DFT results

- low-density non-crystalline InGaZnO₄ (mass density 5.53 g/cm³), 24 Ga atoms, defect-free, quenched sample 2: r²SCAN (remark: not checked against measurements; a learned potential made the glass) initial-state contribution to the gallium 1s binding-energy shift, averaged over the 18 atoms bonded to 4 O and referenced to the average of all gallium atoms 0.07 eV, initial-state contribution to the gallium 1s binding-energy shift, averaged over the 6 atoms bonded to 5 O and referenced to the average of all gallium atoms -0.21 eV
- amorphous In-Ga-Zn oxide (In:Ga:Zn = 3:1:2), 12 Ga atoms, defect-free, quenched sample 4: r²SCAN (remark: not checked against measurements; a learned potential made the glass) initial-state contribution to the gallium 1s binding-energy shift, averaged over the 9 atoms bonded to 4 O and referenced to the average of all gallium atoms -0.01 eV, initial-state contribution to the gallium 1s binding-energy shift, averaged over the 3 atoms bonded to 5 O and referenced to the average of all gallium atoms 0.04 eV
- amorphous Ga2O3, 72 Ga atoms, defect-free, quenched sample 4: r²SCAN (remark: not checked against measurements; a learned potential made the glass) initial-state contribution to the gallium 1s binding-energy shift, averaged over the 34 atoms bonded to 4 O and referenced to the average of all gallium atoms 0.03 eV, initial-state contribution to the gallium 1s binding-energy shift, averaged over the 33 atoms bonded to 5 O and referenced to the average of all gallium atoms 0.02 eV, initial-state contribution to the gallium 1s binding-energy shift, averaged over the 5 atoms bonded to 6 O and referenced to the average of all gallium atoms -0.30 eV
- a-InGaZnO (In:Ga:Zn = 4:2:3), 16 Ga atoms, defect-free, quenched sample 2: r²SCAN (remark: not checked against measurements; a learned potential made the glass) initial-state contribution to the gallium 1s binding-energy shift, averaged over the 12 atoms bonded to 4 O and referenced to the average of all gallium atoms -0.01 eV, initial-state contribution to the gallium 1s binding-energy shift, averaged over the 4 atoms bonded to 5 O and referenced to the average of all gallium atoms 0.04 eV
- a-InGaZnO (In:Ga:Zn = 1:1:2), 18 Ga atoms, defect-free, quenched sample 5: r²SCAN (remark: not checked against measurements; a learned potential made the glass) initial-state contribution to the gallium 1s binding-energy shift, averaged over the 17 atoms bonded to 4 O and referenced to the average of all gallium atoms -0.02 eV
- amorphous In-Ga-Zn oxide (In:Ga:Zn = 1:3:2), 36 Ga atoms, defect-free, quenched sample 1: r²SCAN (remark: not checked against measurements; a learned potential made the glass) initial-state contribution to the gallium 1s binding-energy shift, averaged over the 28 atoms bonded to 4 O and referenced to the average of all gallium atoms -0.01 eV, initial-state contribution to the gallium 1s binding-energy shift, averaged over the 7 atoms bonded to 5 O and referenced to the average of all gallium atoms 0.11 eV
- a-InGaZnO (In:Ga:Zn = 4:1:1), 12 Ga atoms, defect-free, quenched sample 3: r²SCAN (remark: not checked against measurements; a learned potential made the glass) initial-state contribution to the gallium 1s binding-energy shift, averaged over the 7 atoms bonded to 4 O and referenced to the average of all gallium atoms 0.01 eV, initial-state contribution to the gallium 1s binding-energy shift, averaged over the 4 atoms bonded to 5 O and referenced to the average of all gallium atoms 0.01 eV
- a-Ga-Zn-O (cation ratio Ga:Zn = 2:1), 48 Ga atoms, defect-free, quenched sample 1: r²SCAN (remark: not checked against measurements; a learned potential made the glass) initial-state contribution to the gallium 1s binding-energy shift, averaged over the 37 atoms bonded to 4 O and referenced to the average of all gallium atoms 0.02 eV, initial-state contribution to the gallium 1s binding-energy shift, averaged over the 11 atoms bonded to 5 O and referenced to the average of all gallium atoms -0.07 eV
- a-InGaZnO (In:Ga:Zn = 2:1:1), 18 Ga atoms, defect-free, quenched sample 1: r²SCAN (remark: not checked against measurements; a learned potential made the glass) initial-state contribution to the gallium 1s binding-energy shift, averaged over the 11 atoms bonded to 4 O and referenced to the average of all gallium atoms -0.02 eV, initial-state contribution to the gallium 1s binding-energy shift, averaged over the 6 atoms bonded to 5 O and referenced to the average of all gallium atoms 0.06 eV